bare Cu(111), surface Cu atom (bonded to 9 Cu, and to Mo of the adsorbate; 0.1 Å above the adsorbate-free surface's top heavy atom) beside the adsorbed product of the step MoO2Cl* → MoO2* + Cl* (earlier: MoO2Cl2 dissociates at its bond to Cl), coverage 1.14 per nm²
functional: r2SCAN ΔSCF on r2SCAN+rVV10 geometries
remark: its lab check passed, but had no case like this; the product may have lower forms
core-level Cu 2p3/2 binding energy (from the Fermi level, calibrated to one measured line): 932.57 eV
core-level Cu 2p3/2 binding-energy shift (relative to the substrate's own line): -0.23 eV
initial-state part of the Cu 2p3/2 shift (relative to the substrate's own line): -0.39 eV
final-state (screening) part of the Cu 2p3/2 shift (relative to the substrate's own line): 0.16 eV